{"compound": "calcite-type aluminium orthoborate", "space_group": "R-3c", "method": "G₀W₀@r2SCAN", "calculated minimum direct gap minus fundamental gap from G0W0 with spin-orbit coupling [eV]": 0.13}
{"compound": "Hg8Cd15TcSe16S8", "space_group": "P1", "method": "r2SCAN+rVV10", "magnetic moment per atom [μ_B/atom]": 0.00}
{"compound": "Hf4ON", "space_group": "P21/c", "method": "r²SCAN", "ρ_calc [g cm⁻³]": 13.49, "energy relative to competing phases [meV/atom]": 41, "E_coh [eV per atom]": 7.13, "D(EF) [per eV per atom]": 0.43}
{"compound": "C15 TaV2", "space_group": "Fd-3m", "method": "r²SCAN", "magnetic moment per atom [μ_B/atom]": 0.00}
{"compound": "tribarium tungstate", "space_group": "Fm-3m", "method": "r²SCAN", "volume [Å^3/atom]": 17.4}
{"compound": "SrGe(PO4)2", "space_group": "C2/c", "method": "G₀W₀@r2SCAN", "calculated difference between the direct and fundamental G0W0 band gaps without excitonic effects [eV]": 0.17}
{"compound": "La-Al compound La3Al", "space_group": "Pm-3m", "system": "(110) slab", "method": "r²SCAN", "γ_surf [J m⁻²]": 0.95}
{"compound": "Ba2Si3O8", "space_group": "P21", "method": "HSE", "calculated direct band gap [eV]": 6.28}